Simulation summary

optB88-vdW//rev-vdW-DF2 run on Ir(Me-amd)(CO)2 adsorbed on Ir(111), Me-amd: N,N'-dimethylacetamidinate (remark: the same calculation in rev-vdW-DF2 missed its lab check) finished: adsorption energy ΔE_ads (exothermic negative) = -3.36 eV, formation energy w.r.t. Ir(s) + CH4(g) + NH3(g) + H2O(g) + H2(g) = 5.38 eV
r2SCAN+rVV10 run on pristine TiN(100), reaction [C2H5O]* + Mo(NtBu)2(NMe2)2 → NMe2* + [C2H5O]Mo(NtBu)2(NMe2) (Mo(NtBu)2(NMe2)2 = bis(tert-butylimido)bis(dimethylamido)molybdenum) at a full inhibitor layer of ethanol (bound by EtOH → C2H5O* + ½ H2; 6.7 per nm²), 1.78 nm² periodic slab model (remark: not checked against measurements; from a constrained structure, not a true saddle) finished: ETS relative to the separated reactants = 4.00 eV, transition-state energy relative to the adsorbed state = 4.65 eV
DFT (PBEsol) run on Fe-doped wurtzite AlN with Fe on 4.17% of cation sites, unstressed, disorder represented by a single Al46Fe2N48 quasirandom cell (remark: not checked against measurements) finished: unit-cell edge length a = 3.117 Å, lattice parameter c = 4.991 Å
r2SCAN-D4//ωB97X-D3(BJ) run on gaseous Zn(EtCp)⁺, singlet, cation of: (ethylcyclopentadienyl)zinc finished: singlet–triplet splitting ΔEST (triplet minus singlet, no ZPE) = 0.04 eV
r2SCAN meta-GGA run on amorphous InGaZnO4 of low density (5.53 g/cm³), O atom (bonded to 1 In and 2 Ga; 3.73 Å from the defect) at interstitial H (charge -1; as a hydroxyl; nearest metals Zn at 2.5 Å, Zn at 2.5 Å, In at 2.6 Å, Ga at 2.7 Å and Ga at 2.9 Å) (remark: such values missed their lab check; a learned potential made the glass; metals trap two of the electrons, and in HSE06 such forms are almost never as stable as charge +1) finished: C_Q(¹⁷O) = 4.83 MHz, EFG asymmetry parameter η = 0.51
r2SCAN meta-GGA run on amorphous oxide with a metal composition of In:Ga:Zn = 3:2:1, In atom (bonded to 6 O; 2.06 Å from the defect) at an O vacancy (charge +2; the missing O was bonded to 3 In and 1 Ga; nearest metals In at 2.1 Å, In at 2.5 Å, In at 2.5 Å, Ga at 2.8 Å and Ga at 3.7 Å) (remark: such values missed their lab check, which had only other elements; a learned potential made the glass) finished: ¹¹⁵In quadrupolar coupling constant C_Q = -238 MHz, EFG asymmetry parameter η = 0.40
r2SCAN meta-GGA run on AlN2Ti (No. 141), F interstitial (F(i)), most stable site, F takes a site of N and pushes that atom out, F next to 2 Al and 3 Ti and 1 N, host N displaced off the lattice sites, F taken from HF with release of H2 (remark: not checked against measurements) finished: heat of solution without zero-point correction = 4.69 eV, dissolution energy including zero-point vibrational energy = 4.65 eV
r2SCAN+rVV10//rev-vdW-DF2 run on CH3CH* → CH2CH* + H* on Ru(10-15) (remark: the same calculation in rev-vdW-DF2 missed its lab check) finished: activation energy (Ea) relative to the adsorbed reactant state = 0.22 eV
scalar-relativistic PBE0 run on an isolated pair of neutral V and Bi atoms, lowest electronic state found, spin-unrestricted (remark: unlike r2SCAN's) finished: net unpaired electron count at an internuclear distance of 1.2 Å = 2
PBEsol ΔSCF on r2SCAN geometries run on monoclinic HfO2(001) sandwiched between Ti3AlC(001) electrodes, Ti atom (bonded to 1 C at 2.13 Å, 1 O at 2.41 Å and 4 Al at 2.76 to 3.10 Å; bonded to the added O; in the electrode's outer plane) at interstitial O (2.1 Å into the monoclinic HfO2(001) from the electrode's outer plane) in a stack (remark: atoms' shifts narrowly missed their lab check; one small model of the interface; includes a wider rearrangement of the stack; the stack's own moments are left out) finished: Ti 2p3/2 XPS peak position in binding energy (EF = 0, calibrated to one measured peak) = 454.80 eV, Ti 2p core-level shift relative to the mean binding energy inside the defect-free electrode = 0.21 eV, Ti 2p initial-state shift with respect to the average binding energy in the electrode interior of the defect-free stack = 0.47 eV, Ti 2p BE shift due to core-hole screening, relative to the mean line inside the electrode with the defect absent = -0.26 eV
r2SCAN+rVV10 run on substitutional defect Cr_Zr in an unsupported 1T-ZrS2 sheet one monolayer thick (remark: depends on the cell's size; one charge is never the lowest in HSE06 (negative U); such values missed their lab check) finished: trap level Et − Ev (+/0) = -0.02 eV, donor ionization energy (+/0) = 1.55 eV, ε(+1/0) vs. vacuum = -6.82 eV
DFT-LDA run on polar orthorhombic (Pca21) HfO2 with Y on 6.25% of the cation sites, Ti on 3.12% of the cation sites and compensating vacancies on 1.56% of the O sites, stress-free, one quasi-random Hf29Y2TiO63 cell, uniform polarization reversal through the tetragonal structure (remark: the same calculation in r2SCAN+rVV10 missed its lab check; the tetragonal structure is distorted; real films switch at far lower fields) finished: ideal coercive field from the steepest point of the switching energy profile, forward = 13.2 MV/cm, intrinsic switching field from the maximum slope of the energy path, backward = 18.7 MV/cm
ωB97X-D3(BJ) run on gaseous BMe2⁻, singlet, anion of: dimethylboron finished: vibrational zero-point energy = 1.972 eV
transition-state theory on rev-vdW-DF2//r2SCAN+rVV10 run on Cu2O(100) with 5.6 bridging OH per nm² (a model of copper's native oxide), reaction Ru(PhEt)(Et-chd) → C16H21Ru* + H* (by C-H scission; Ru(PhEt)(Et-chd) = (1-ethyl-1,4-cyclohexadiene)(ethylbenzene)ruthenium), 1.43 nm² cell, gas at 10 Pa (remark: this method missed its lab check on sticking probabilities; a lower path may exist; crowded by its periodic images; with estimated vibrations) finished: base-10 logarithm of the unimolecular rate constant from the adsorbed state in s⁻¹ at 250 °C = -1.9
HSE06 hybrid DFT run on beta-N4Si3 (No. 176), Sb-on-N substitution (Sb(N)), N site with Si coordination number 3 and average bond distance 1.74 Å, supercell moment 0 μB for charge -2, 1 μB for charge -3 (remark: it has rearranged away from the named sites; one charge is never the lowest (negative U); such energies were too low in their lab check) finished: vertical excitation energy from the defect level to the CBM, initial charge state -3 = 1.64 eV, Eem^vert (h⁺ capture, initial q = -3) = 4.12 eV
HISS run on a regular Si-O bond near the interface of amorphous SiO2 on amorphous InGaZnO4 (model 2), 2.1 Å into the amorphous SiO2 from interface 1, total charge 0, reaction: Si-O + a free H atom → Si• + H-O (remark: one path at one site in one model; an end point may not be fully relaxed; the path dips below its end; not checked against measurements) finished: energy of the final state relative to the neutral site alone and a free H atom = 0.56 eV
r2SCAN+rVV10//rev-vdW-DF2 run on SiTi(111) (No. 62), outer planes as cut: Si/Ti/Ti/Si at depths of 0.0/0.3/0.5/0.8 Å, axes: 6.5 × 3.6 × 5.0 Å (remark: not checked against measurements) finished: workfunction = 4.2 eV
DFT (PBEsol) run on bare AlN(10-10), band of the antisymmetric N-C stretch of CH3 bonded to N (mixed with the skeletal bend at Al bonded to four N; one mode per cell) at the reacting site after the step SiMe3(NMe2) → SiMe3* + NMe2*, slab model with a cell area of 0.9 nm² (remark: the product may have lower forms) finished: harmonic vibrational wavenumber ν̃ = 1177 1/cm
CCSD(T)//ωB97X-D3(BJ) run on gas-phase negative ion formation via e⁻ + AsOCl2 → AsCl2⁻ + O (remark: not checked against measurements; a ground state's spin is unsure) finished: thermochemical onset at 0 K = 1.52 eV
RPBE + Boltzmann transport with electron-phonon scattering run on half-Heusler CuMgSb (remark: the same calculation in r2SCAN missed its lab check on Hall coefficients for a constant mean free path) finished: weak-field ordinary Hall coefficient at 295 K = 5.05 ×10⁻¹⁰ m³/C, phonon-limited μH(295 K) = 24 cm²/(V s)
HISS run on a-InGaZnO (In:Ga:Zn = 1:2:1) with one O atom replaced by N, at an O site originally bonded to Ga at 1.84 Å, Zn at 1.88 Å, Ga at 1.88 Å (remark: a learned potential made the glass; not checked against measurements, and a related check on crystals missed; one site in one model; may include the glass's own relaxation) finished: trap depth Ec − Et (+/−) = 0.92 eV, trap level Et − Ev (+/−) = 2.90 eV
HSE06 on r2SCAN geometries run on amorphous oxide with a metal composition of In:Ga:Zn = 3:1:2, O atom (bonded to 4 In; 2.67 Å from the defect) at an O vacancy (charge +2; the missing O was bonded to 2 In and 2 Zn; nearest metals Zn at 1.9 Å, In at 2.2 Å, In at 2.3 Å, Zn at 2.5 Å and In at 3.6 Å) (remark: such values missed their lab check; a learned potential made the glass) finished: C_Q(¹⁷O) = -2.44 MHz
HSE06 hybrid DFT run on zinc-blende GaAs (F-43m), vacancy of Ga, in its lowest form at each charge finished: minimum principal component of the elastic dipole tensor, charge state -2, Fermi level at the valence band maximum (positive for expansion) = -9.7 eV, middle eigenvalue of the elastic dipole tensor, charge state -2, EF at the valence band maximum (positive for lattice expansion) = -4.0 eV, highest principal component of the elastic dipole tensor, P_max (charge state -2, Fermi level at the valence band maximum, positive for expansion of the host) = -4.0 eV
PBE0-D3(BJ) run on gaseous Mn(triaz)2, triaz: 1,3-diisopropyltriazenido finished: Mn-N bond length (central atom to ligand) = 2.100 Å, q(Mn) of the central atom, IAO = 1.20 e, central-atom Mn charge from Bader charge analysis = 1.41 e
r2SCAN+rVV10 run on a free-standing (111) film of 8 cation layers cut from monoclinic (P21/c) ZrO2, bare (remark: not checked against measurements; the k-mesh can miss a band edge) finished: electron affinity from the bulk CBM, averaged over both surfaces = 3.09 eV
PBE0-D3(BJ)//ωB97X-D3(BJ) run on gas-phase dissociative electron attachment e⁻ + ZrF4(NHMe2) → ZrF3(NHMe2) + F⁻ (remark: not checked against measurements) finished: thermochemical onset at 0 K = 3.38 eV
HSE06 ΔSCF on r2SCAN+rVV10 geometries run on hydroxyl-covered monoclinic HfO2(-111) with OH densities of 2.3 nm⁻² (terminal) and 2.3 nm⁻² (bridging), C atom (in C11H13Hf; bonded to H, 2 C and Hf; one of 10 alike) of the adsorbed product of the step O-H* + HfCp2Me2 → O-Hf(C5H5)2Me* + CH4, adsorbate coverage of 0.76 per nm² (remark: its lab check passed, but had no case like this; the product may have lower forms) finished: EB(C 1s) (adsorbate-free surface E_vac = 0, calibrated to one experimental line) = 289.73 eV
ωB97M-V//ωB97X-D3(BJ) run on gaseous AlCl2(OSiMe3), name: dichloro(trimethylsiloxo)aluminium finished: C 2p contribution to the orbital from which the electron is removed in vertical ionisation = 56 %, O 2p contribution to the orbital from which the electron is removed in vertical ionisation = 20 %, Si 3p contribution to the orbital from which the electron is removed in vertical ionisation = 9 %, H 1s contribution to the orbital from which the electron is removed in vertical ionisation = 6 %, rms radius of the orbital vacated by ionization without geometry relaxation = 2.0 Å
PBEsol on r2SCAN geometries run on GSF configuration at 50% of the 1/6[11-2] slip vector on (111) in a chemically disordered fcc Ag0.75Cu0.25 alloy, local composition same as the bulk alloy (unsegregated) (remark: not checked against measurements) finished: generalized stacking fault energy = 109 mJ/m²
r2SCAN meta-GGA run on amorphous In-Ga-Zn oxide (In:Ga:Zn = 5:1:3), In atom (bonded to 4 O; to 5 O without the defect; 3.86 Å from the defect) at an O vacancy holding one H (charge -1; as H on metal; the missing O was bonded to 3 In and 1 Zn; nearest metals In at 1.9 Å, Zn at 2.3 Å, In at 2.3 Å, In at 2.5 Å and In at 3.7 Å) (remark: not checked against measurements; a learned potential made the glass; it may ionize in a larger cell; metals trap two of the electrons, and in HSE06 such forms are almost never as stable as charge +1; without the cell's charged background, about 0.2 eV higher per unit of positive charge; with the core hole its sign may differ) finished: initial-state ΔBE(In 1s) vs. the In mean in the defect-free film = 0.45 eV, In 1s binding energy shift in the initial-state approximation, relative to the same atom without the defect = -0.10 eV
r2SCAN with spin–orbit coupling run on Ti2GaN (P63/mmc), r2SCAN structure finished: ρ₀λ product along a (constant mean free path approximation) = 16.1 ×10⁻¹⁶ Ω m², product of bulk resistivity and electron mean free path for current along c, with constant mean free path = 14.2 ×10⁻¹⁶ Ω m², ρλ product (constant mean free path, from the direction-averaged conductivity) = 15.4 ×10⁻¹⁶ Ω m²
r2SCAN+rVV10 in VASP run on B2H6 adsorbed at the hydroxylated (001) surface of anatase TiO2, with a terminal OH density of 4.7 nm⁻², molecular adsorption, coverage 0.78 nm⁻² (remark: not checked against measurements; the real surface's reconstruction is left out) finished: adsorbate binding energy Eb (more negative = stronger binding) = -0.31 eV